Simulation summary

formula  symmetry  system  method  remark  result
Ag$_2$Al  Cm  (010) surface, t$_{film}$ = 7.3 Å  DFT (LDA)  doubtful  DOS near E$_F$ (about ±0.2 eV) 0.297 states/eV per atom
RuB  Immm  (010) surface, t$_{film}$ = 12.3 Å  r2SCAN+SOC  -  DOS near E$_F$ (about ±0.2 eV) 0.455 states/eV per atom
Sc$_3$CuO  Cmcm  (110) surface, t$_{film}$ = 6.3 Å  DFT-PBEsol  -  DOS near E$_F$ (about ±0.2 eV) 0.863 states/eV per atom
OsTlOCl$_4$  C2/m  sheet, 2 ML  hybrid DFT (HSE06)  -  DOS near E$_F$ (about ±0.2 eV) 0.324 states/eV per atom
PdNi2InSb  P3m1  -  DFT (r2SCAN)  -  DOS near E$_F$ (about ±0.2 eV) 0.518 states/eV per atom
Zr$_2$PtGe  P2$_1$/m  (010) surface, t$_{film}$ = 5.9 Å  DFT (r2SCAN)  -  DOS near E$_F$ (about ±0.2 eV) 0.813 states/eV per atom
HfSnSe$_2$Te$_2$  C2/m  -  DFT (r2SCAN)  -  DOS near E$_F$ (about ±0.2 eV) 0.387 states/eV per atom
MoIr$_4$Cu$_3$Al$_4$  C2  (100) surface, t$_{film}$ = 8.1 Å  DFT-PBEsol  -  DOS near E$_F$ (about ±0.2 eV) 0.577 states/eV per atom
FeCoSn$_4$  I422  (100) surface, t$_{film}$ = 9.5 Å  DFT-PBEsol  -  DOS near E$_F$ (about ±0.2 eV) 0.889 states/eV per atom; electron spin polarization in an energy window around E$_F$ -31.85 %; maximum local spin moment 1.908 Bohr magnetons
Ta$_2$Te$_3$  C2/m  sheet, 2 ML  HSE06+D3(BJ)  -  DOS near E$_F$ (about ±0.2 eV) 0.264 states/eV per atom
Au3Cu  Pm-3m  (311) surface, 6.0 Å film  hybrid DFT (HSE06)  doubtful  DOS near E$_F$ (about ±0.2 eV) 0.286 states/eV per atom
PtSbSe  P2$_1$3  (001) surface, t$_{film}$ = 12.7 Å  SOGGA  -  DOS near E$_F$ (about ±0.2 eV) 0.284 states/eV per atom
Y2PtSi  -  (001) film, about 7 Å thick (on the ordered crystal's own axes), with La for the outermost Y  DFT (r2SCAN)  -  DOS near E$_F$ (about ±0.2 eV) 0.281 states/eV per atom
Hf3MoRu2  P4/mmm  -  DFT-PBEsol  -  DOS near E$_F$ (about ±0.2 eV) 0.655 states/eV per atom; Voigt–Reuss–Hill shear modulus 87.48 GPa; polycrystalline Young's modulus (Hill) 228.9 GPa; second-order elastic constant C$_{11}$ 330.3 GPa; second-order elastic constant C$_{12}$ 148.3 GPa; second-order elastic constant C$_{13}$ 123.8 GPa
Ca$_5$Mg  P$\bar{6}$m2  (11$\bar{2}$0) surface, t$_{film}$ = 5.7 Å  DFT-PBEsol  -  DOS near E$_F$ (about ±0.2 eV) 1.447 states/eV per atom
ScAu$_3$  Pmmn  (001) surface, t$_{film}$ = 10.0 Å  hybrid DFT (HSE06)  -  DOS near E$_F$ (about ±0.2 eV) 0.347 states/eV per atom
Ti$_2$FeIn  -  (110) film, ≈8-Å-thick layer with the outermost In substituted by Ga, indices in the ordered crystal's lattice basis  DFT-PBEsol  -  DOS near E$_F$ (about ±0.2 eV) 0.982 states/eV per atom
Zr$_2$PtSi$_2$  P4/mbm  -  hybrid DFT (HSE06)  -  DOS near E$_F$ (about ±0.2 eV) 0.357 states/eV per atom
Sc$_2$Pd$_3$Sn$_2$  R3m  (11$\bar{2}$0) surface, t$_{film}$ = 11.3 Å  DFT (LDA)  -  DOS near E$_F$ (about ±0.2 eV) 0.681 states/eV per atom
CaLa2Zn  P4mm  (110) surface, 12.9 Å film  v2-sregTM  -  DOS near E$_F$ (about ±0.2 eV) 1.190 states/eV per atom
ZrTa2Ir2Ga2  R-3m  (10-11) surface, 11.1 Å film  DFT (r2SCAN)  -  DOS near E$_F$ (about ±0.2 eV) 0.692 states/eV per atom
ZrNb$_4$Mn$_5$  P4/mmm  (110) surface, t$_{film}$ = 6.5 Å  DFT (r2SCAN)  -  DOS near E$_F$ (about ±0.2 eV) 0.713 states/eV per atom; electron spin polarization in an energy window around E$_F$ -9.86 %; maximum local spin moment 3.121 Bohr magnetons
Pd  R$\bar{3}$m  (0001) surface, t$_{film}$ = 6.8 Å  DFT-PBEsol  -  DOS near E$_F$ (about ±0.2 eV) 2.511 states/eV per atom
VO  P4/nmm  -  LDA+SOC  -  DOS near E$_F$ (about ±0.2 eV) 0.780 states/eV per atom
ScPt$_5$Zn$_4$  P4/mmm  (110) surface, t$_{film}$ = 6.1 Å  vdW-DF-C09  doubtful  DOS near E$_F$ (about ±0.2 eV) 0.373 states/eV per atom
α-Nb$_2$C  Pnma  (010) surface, t$_{film}$ = 7.7 Å  hybrid DFT (HSE06)  -  DOS near E$_F$ (about ±0.2 eV) 0.449 states/eV per atom
Y$_5$PdIn$_4$  P4/mmm  (101) surface, t$_{film}$ = 13.8 Å  hybrid DFT (HSE06)  -  DOS near E$_F$ (about ±0.2 eV) 0.581 states/eV per atom
Pt$_8$Pd  I4/mmm  -  DFT (r2SCAN)  -  DOS near E$_F$ (about ±0.2 eV) 1.764 states/eV per atom
Hf$_2$Au$_3$Cu  P4mm  -  hybrid DFT (HSE06)  -  DOS near E$_F$ (about ±0.2 eV) 0.342 states/eV per atom
Ti$_4$In  -  (010) film, ~8 Å slab cut parallel to {001} of the tetragonal parent structure, with Tl occupying the outermost In sites  DFT (r2SCAN)  -  DOS near E$_F$ (about ±0.2 eV) 0.842 states/eV per atom; electron spin polarization in an energy window around E$_F$ 24.63 %; maximum local spin moment 1.268 Bohr magnetons
Ca4Mg  P-421c  (110) surface, 14.9 Å film  hybrid DFT (HSE06)  -  DOS near E$_F$ (about ±0.2 eV) 0.973 states/eV per atom
La$_3$FeAu  C2/m  (010) surface, t$_{film}$ = 3.8 Å  WC  -  DOS near E$_F$ (about ±0.2 eV) 0.902 states/eV per atom; maximum local spin moment 0.001 Bohr magnetons